Relaxed structures from a DFT study of SiH3CH3 adsorbed on Ru/Si-terminated CsCl-type RuSi(110) precovered with 6.2 CO per nm²

They can include metastable forms and reference structures, such as a clean host or a free molecule. Learned potentials proposed many of the starting structures, and made any amorphous part.

A slab (C7H6O6Ru32Si33), relaxed in rev-vdW-DF2 with the first 32 atoms held:
84
Lattice="10.1525 0 0 -3.3842 9.5719 0 0 0 25" pbc="T T F"
Ru 0.846 1.196 6
Si 3.384 1.196 6
Ru 5.922 1.196 6
Si 8.46 1.196 6
Si 0 3.59 6
Ru 2.538 3.59 6
Si 5.076 3.59 6
Ru 7.614 3.59 6
Ru -0.846 5.982 6
Si 1.692 5.982 6
Ru 4.23 5.982 6
Si 6.768 5.982 6
Si -1.692 8.375 6
Ru 0.846 8.375 6
Si 3.384 8.375 6
Ru 5.922 8.375 6
Si 0 0 8.072
Ru 2.538 0 8.072
Si 5.076 0 8.072
Ru 7.614 0 8.072
Ru -0.846 2.393 8.072
Si 1.692 2.393 8.072
Ru 4.23 2.393 8.072
Si 6.768 2.393 8.072
Si -1.692 4.786 8.072
Ru 0.846 4.786 8.072
Si 3.384 4.786 8.072
Ru 5.922 4.786 8.072
Ru -2.538 7.179 8.072
Si 0 7.179 8.072
Ru 2.538 7.179 8.072
Si 5.076 7.179 8.072
Si 3.384 1.197 10.145
Si 5.066 3.599 10.141
Si 1.693 5.981 10.141
Si -1.683 8.369 10.143
Si 3.392 8.385 10.147
Ru 0.879 1.174 10.165
Ru 5.889 1.22 10.159
Si 8.463 1.198 10.159
Si -0.007 3.576 10.152
Ru 2.509 3.606 10.171
Ru 7.622 3.582 10.162
Ru -0.865 5.992 10.174
Ru 4.25 5.974 10.177
Si 6.768 5.985 10.154
Ru 0.877 8.357 10.166
Ru 5.915 8.387 10.167
Si 5.095 0.009 12.199
Si 1.677 2.373 12.216
Si 6.716 2.416 12.169
Si 8.453 4.742 12.194
Si 3.358 4.791 12.186
Si 0.03 7.169 12.181
Si 5.086 7.23 12.2
Si -3.34 9.556 12.199
Ru 7.538 0.088 12.27
Ru -0.769 2.3 12.274
Ru 4.144 2.457 12.315
Ru 5.991 4.747 12.311
Ru 0.762 4.817 12.324
Ru 2.618 7.143 12.325
Ru 7.554 7.225 12.313
Ru -0.748 9.509 12.315
H -0.953 2.712 13.919
H 4.267 9.318 13.93
C 4.285 2.384 14.209
C 0.873 4.638 14.211
C 5.682 4.999 14.173
C -2.283 6.968 14.169
C 2.522 7.309 14.214
C -0.798 9.547 14.212
Si 8.327 1.292 14.331
H 7.22 2.051 14.991
O 5.482 5.176 15.297
O -2.082 6.796 15.295
H 6.713 9.38 15.312
O 4.356 2.361 15.362
O 0.916 4.507 15.359
O 2.489 7.429 15.364
O -0.795 9.545 15.368
C 9.386 0.553 15.691
H -0.199 1.343 16.207
H 8.732 0.059 16.426

A slab (C7H6O6Ru32Si33), relaxed in rev-vdW-DF2 with the first 32 atoms held:
84
Lattice="10.1525 0 0 -3.3842 9.5719 0 0 0 25" pbc="T T F"
Ru 0.846 1.196 6
Si 3.384 1.196 6
Ru 5.922 1.196 6
Si 8.46 1.196 6
Si 0 3.59 6
Ru 2.538 3.59 6
Si 5.076 3.59 6
Ru 7.614 3.59 6
Ru -0.846 5.982 6
Si 1.692 5.982 6
Ru 4.23 5.982 6
Si 6.768 5.982 6
Si -1.692 8.375 6
Ru 0.846 8.375 6
Si 3.384 8.375 6
Ru 5.922 8.375 6
Si 0 0 8.072
Ru 2.538 0 8.072
Si 5.076 0 8.072
Ru 7.614 0 8.072
Ru -0.846 2.393 8.072
Si 1.692 2.393 8.072
Ru 4.23 2.393 8.072
Si 6.768 2.393 8.072
Si -1.692 4.786 8.072
Ru 0.846 4.786 8.072
Si 3.384 4.786 8.072
Ru 5.922 4.786 8.072
Ru -2.538 7.179 8.072
Si 0 7.179 8.072
Ru 2.538 7.179 8.072
Si 5.076 7.179 8.072
Si 3.385 1.195 10.141
Si 0.009 3.583 10.143
Si 5.084 3.599 10.148
Si 1.691 5.983 10.145
Si 3.373 8.385 10.141
Ru 0.827 1.206 10.174
Ru 5.942 1.188 10.177
Si 8.46 1.199 10.154
Ru 2.569 3.571 10.166
Ru 7.607 3.601 10.167
Ru -0.813 5.96 10.165
Ru 4.197 6.005 10.159
Si 6.771 5.984 10.159
Si -1.699 8.362 10.152
Ru 0.817 8.392 10.171
Ru 5.93 8.368 10.162
Si 5.05 0.005 12.186
Si 1.722 2.383 12.181
Si 6.778 2.445 12.2
Si -1.648 4.77 12.2
Si 3.403 4.794 12.199
Si -0.015 7.16 12.216
Si 5.024 7.202 12.169
Si 6.761 9.528 12.194
Ru 2.454 0.03 12.323
Ru 4.31 2.356 12.325
Ru 9.246 2.439 12.313
Ru 0.944 4.723 12.315
Ru 5.846 4.873 12.27
Ru -2.461 7.086 12.274
Ru 2.452 7.243 12.315
Ru 4.299 9.533 12.311
H 5.958 4.532 13.93
H -2.643 7.498 13.919
C 7.373 0.212 14.172
C -0.593 2.182 14.169
C 4.213 2.523 14.214
C 0.894 4.761 14.212
C 2.591 7.17 14.21
C -0.819 9.425 14.211
Si 6.633 6.08 14.331
H 5.524 6.839 14.989
O 7.173 0.389 15.297
O -0.393 2.009 15.295
H 8.403 4.6 15.316
O 4.18 2.644 15.364
O 0.897 4.757 15.368
O 2.661 7.147 15.362
O -0.776 9.294 15.359
C 7.689 5.343 15.694
H -1.901 6.134 16.212
H 7.033 4.846 16.426

A slab (C7H6O6Ru32Si33), relaxed in rev-vdW-DF2 with the first 32 atoms held:
84
Lattice="10.1525 0 0 -3.3842 9.5719 0 0 0 25" pbc="T T F"
Ru 0.846 1.196 6
Si 3.384 1.196 6
Ru 5.922 1.196 6
Si 8.46 1.196 6
Si 0 3.59 6
Ru 2.538 3.59 6
Si 5.076 3.59 6
Ru 7.614 3.59 6
Ru -0.846 5.982 6
Si 1.692 5.982 6
Ru 4.23 5.982 6
Si 6.768 5.982 6
Si -1.692 8.375 6
Ru 0.846 8.375 6
Si 3.384 8.375 6
Ru 5.922 8.375 6
Si 0 0 8.072
Ru 2.538 0 8.072
Si 5.076 0 8.072
Ru 7.614 0 8.072
Ru -0.846 2.393 8.072
Si 1.692 2.393 8.072
Ru 4.23 2.393 8.072
Si 6.768 2.393 8.072
Si -1.692 4.786 8.072
Ru 0.846 4.786 8.072
Si 3.384 4.786 8.072
Ru 5.922 4.786 8.072
Ru -2.538 7.179 8.072
Si 0 7.179 8.072
Ru 2.538 7.179 8.072
Si 5.076 7.179 8.072
Si 8.454 1.164 10.148
Ru 5.848 1.261 10.133
Ru 7.688 3.526 10.134
Si 5.084 3.623 10.146
Ru 4.175 6.027 10.132
Si 6.752 5.956 10.145
Ru 5.979 8.328 10.13
Si 3.399 8.399 10.144
Ru 0.86 1.18 10.179
Si 3.38 1.209 10.163
Si 0.005 3.578 10.162
Ru 2.523 3.606 10.177
Ru -0.853 5.978 10.173
Si 1.688 5.99 10.16
Si -1.688 8.367 10.162
Ru 0.853 8.38 10.172
Ru 7.582 0.016 12.067
Ru 5.953 4.768 12.071
Si 5.102 0.046 12.212
Si 1.692 2.397 12.209
Si 6.769 2.391 12.249
Si 8.434 4.735 12.213
Si 3.412 4.824 12.228
Si 0.004 7.181 12.191
Si 6.731 9.527 12.221
Ru -0.806 2.326 12.344
Ru 4.187 2.461 12.34
Ru 0.8 4.812 12.33
Ru 2.578 7.175 12.33
Si 5.079 7.184 12.261
Ru 7.575 7.18 12.331
Ru -0.801 9.545 12.329
C 2.462 0.051 14.22
C 9.188 2.203 14.233
C 4.371 2.516 14.228
C 0.88 4.75 14.226
C -2.4 6.9 14.198
C 2.446 7.461 14.2
H 4.917 5.778 15.158
O -2.265 6.718 15.331
O 2.354 7.658 15.334
O 2.381 0.101 15.371
O 9.084 2.091 15.377
O 4.487 2.56 15.376
O 0.924 4.708 15.379
Si 4.925 5.736 16.662
H 6.017 4.802 17.067
H 3.614 5.167 17.092
H 6.157 7.868 17.054
H 4.394 8.139 17.052
C 5.191 7.452 17.371
H 5.185 7.416 18.47

A slab (C7H6O6Ru32Si33), relaxed in rev-vdW-DF2 with the first 32 atoms held:
84
Lattice="10.1525 0 0 -3.3842 9.5719 0 0 0 27.5" pbc="T T F"
Ru 0.846 1.196 6
Si 3.384 1.196 6
Ru 5.922 1.196 6
Si 8.46 1.196 6
Si 0 3.59 6
Ru 2.538 3.59 6
Si 5.076 3.59 6
Ru 7.614 3.59 6
Ru -0.846 5.982 6
Si 1.692 5.982 6
Ru 4.23 5.982 6
Si 6.768 5.982 6
Si -1.692 8.375 6
Ru 0.846 8.375 6
Si 3.384 8.375 6
Ru 5.922 8.375 6
Si 0 0 8.072
Ru 2.538 0 8.072
Si 5.076 0 8.072
Ru 7.614 0 8.072
Ru -0.846 2.393 8.072
Si 1.692 2.393 8.072
Ru 4.23 2.393 8.072
Si 6.768 2.393 8.072
Si -1.692 4.786 8.072
Ru 0.846 4.786 8.072
Si 3.384 4.786 8.072
Ru 5.922 4.786 8.072
Ru -2.538 7.179 8.072
Si 0 7.179 8.072
Ru 2.538 7.179 8.072
Si 5.076 7.179 8.072
Ru 0.846 1.196 10.077
Si 3.374 1.169 10.146
Si 8.471 1.224 10.146
Si -0.022 3.57 10.146
Ru 7.55 3.635 10.141
Ru 0.911 8.329 10.142
Si -1.67 8.395 10.146
Ru 5.922 1.196 10.176
Ru 2.534 3.584 10.172
Si 5.067 3.587 10.161
Ru -0.847 5.983 10.177
Si 1.693 5.972 10.162
Ru 4.23 5.982 10.179
Si 6.768 5.992 10.162
Si 3.394 8.377 10.162
Ru 5.926 8.381 10.172
Ru 9.299 2.398 12.086
Ru -0.838 9.567 12.086
Si 0.034 0.049 12.215
Si 1.659 2.345 12.216
Si 6.783 2.413 12.23
Si 3.372 4.767 12.205
Si 8.447 4.767 12.231
Si 0.013 7.199 12.232
Si 5.088 7.196 12.203
Si 1.678 9.551 12.229
Ru 7.627 0.022 12.329
Ru 4.216 2.372 12.33
Ru 0.828 4.765 12.33
Ru 5.909 4.796 12.343
Ru -2.522 7.201 12.33
Ru 2.554 7.166 12.343
C 7.745 0.159 14.215
C 4.111 2.219 14.215
C 0.735 4.6 14.215
C 5.858 4.831 14.244
C 2.604 7.126 14.244
C -2.441 7.372 14.216
O 7.821 0.258 15.363
O 4.042 2.106 15.362
O 0.663 4.487 15.362
O 5.82 4.857 15.396
O 2.644 7.094 15.396
O -2.381 7.489 15.363
H 1.382 1.345 16.098
H 0.168 0.327 16.914
C 0.869 1.161 17.055
H 0.286 2.06 17.304
H -0.43 9.17 18.014
Si 2.113 0.768 18.411
H 3.014 1.933 18.653
H 1.412 0.436 19.686

A slab (C7H6O6Ru32Si33), relaxed in rev-vdW-DF2 with the first 32 atoms held:
84
Lattice="10.1525 0 0 -3.3842 9.5719 0 0 0 27.5" pbc="T T F"
Ru 0.846 1.196 6
Si 3.384 1.196 6
Ru 5.922 1.196 6
Si 8.46 1.196 6
Si 0 3.59 6
Ru 2.538 3.59 6
Si 5.076 3.59 6
Ru 7.614 3.59 6
Ru -0.846 5.982 6
Si 1.692 5.982 6
Ru 4.23 5.982 6
Si 6.768 5.982 6
Si -1.692 8.375 6
Ru 0.846 8.375 6
Si 3.384 8.375 6
Ru 5.922 8.375 6
Si 0 0 8.072
Ru 2.538 0 8.072
Si 5.076 0 8.072
Ru 7.614 0 8.072
Ru -0.846 2.393 8.072
Si 1.692 2.393 8.072
Ru 4.23 2.393 8.072
Si 6.768 2.393 8.072
Si -1.692 4.786 8.072
Ru 0.846 4.786 8.072
Si 3.384 4.786 8.072
Ru 5.922 4.786 8.072
Ru -2.538 7.179 8.072
Si 0 7.179 8.072
Ru 2.538 7.179 8.072
Si 5.076 7.179 8.072
Ru 0.846 1.196 10.076
Si 3.373 1.169 10.147
Si 8.471 1.223 10.146
Si -0.022 3.57 10.146
Ru 7.546 3.637 10.141
Ru 0.911 8.329 10.141
Si -1.67 8.395 10.147
Ru 5.923 1.195 10.176
Ru 2.536 3.584 10.173
Si 5.067 3.588 10.162
Ru -0.845 5.982 10.176
Si 1.694 5.974 10.162
Ru 4.229 5.983 10.18
Si 6.766 5.992 10.161
Si 3.393 8.377 10.162
Ru 5.926 8.379 10.173
Ru 9.297 2.4 12.082
Ru -0.839 9.567 12.085
Si 0.034 0.047 12.213
Si 1.658 2.345 12.213
Si 6.783 2.412 12.228
Si 3.372 4.772 12.207
Si 8.447 4.765 12.228
Si 0.012 7.198 12.227
Si 5.085 7.195 12.206
Si 1.679 9.554 12.228
Ru 7.632 0.021 12.329
Ru 4.218 2.369 12.33
Ru 0.832 4.763 12.328
Ru 5.905 4.798 12.342
Ru -2.521 7.198 12.328
Ru 2.55 7.171 12.344
C 7.761 0.168 14.215
C 4.101 2.232 14.215
C 0.732 4.595 14.214
C 5.878 4.815 14.244
C 2.572 7.155 14.246
C -2.431 7.354 14.213
O 7.855 0.275 15.361
O 4.03 2.128 15.363
O 0.657 4.475 15.36
O 5.853 4.831 15.397
O 2.581 7.15 15.4
O -2.36 7.456 15.361
H 1.402 0.827 16.829
H 0.882 9.351 16.941
H -0.171 7.917 17.033
C 0.171 8.808 17.579
Si 2.105 0.332 18.055
H 0.715 8.466 18.472
H 2.573 1.517 18.831
H -2.267 9.152 18.881

A slab (C6O6Ru32Si32), relaxed in rev-vdW-DF2 with the first 32 atoms held:
76
Lattice="10.1525 0 0 -3.3842 9.5719 0 0 0 25" pbc="T T F"
Ru 0.846 1.196 6
Si 3.384 1.196 6
Ru 5.922 1.196 6
Si 8.46 1.196 6
Si 0 3.59 6
Ru 2.538 3.59 6
Si 5.076 3.59 6
Ru 7.614 3.59 6
Ru -0.846 5.982 6
Si 1.692 5.982 6
Ru 4.23 5.982 6
Si 6.768 5.982 6
Si -1.692 8.375 6
Ru 0.846 8.375 6
Si 3.384 8.375 6
Ru 5.922 8.375 6
Si 0 0 8.072
Ru 2.538 0 8.072
Si 5.076 0 8.072
Ru 7.614 0 8.072
Ru -0.846 2.393 8.072
Si 1.692 2.393 8.072
Ru 4.23 2.393 8.072
Si 6.768 2.393 8.072
Si -1.692 4.786 8.072
Ru 0.846 4.786 8.072
Si 3.384 4.786 8.072
Ru 5.922 4.786 8.072
Ru -2.538 7.179 8.072
Si 0 7.179 8.072
Ru 2.538 7.179 8.072
Si 5.076 7.179 8.072
Ru 0.92 1.147 10.134
Ru 5.849 1.247 10.134
Si 8.46 1.196 10.133
Ru 7.566 3.624 10.118
Ru 5.971 8.342 10.118
Si 3.385 1.197 10.157
Si -0.026 3.559 10.159
Ru 2.508 3.607 10.167
Si 5.071 3.596 10.167
Ru -0.84 5.979 10.175
Si 1.692 5.983 10.162
Ru 4.225 5.986 10.174
Si 6.769 5.983 10.159
Si -1.686 8.371 10.166
Ru 0.876 8.359 10.167
Si 3.409 8.406 10.159
Ru 7.606 0.055 12.074
Ru 9.313 2.336 12.074
Si 5.12 0.013 12.2
Si 1.648 2.381 12.198
Si 8.447 4.7 12.197
Si 3.347 4.786 12.197
Si 0.038 7.18 12.197
Si 5.091 7.264 12.197
Si 10.102 0 12.315
Ru 4.169 2.443 12.315
Si 6.817 2.392 12.315
Ru 0.783 4.799 12.347
Ru 5.963 4.764 12.304
Ru 2.6 7.163 12.348
Ru 7.578 7.207 12.303
Ru -0.781 9.528 12.315
C 2.451 0.043 14.212
C 4.31 2.358 14.213
C 0.794 4.634 14.236
C 5.683 4.988 14.178
C -2.292 6.981 14.176
C 2.59 7.331 14.236
O 5.496 5.144 15.305
O -2.103 6.824 15.303
O 2.341 0.1 15.358
O 4.412 2.304 15.36
O 0.795 4.529 15.385
O 2.59 7.437 15.385
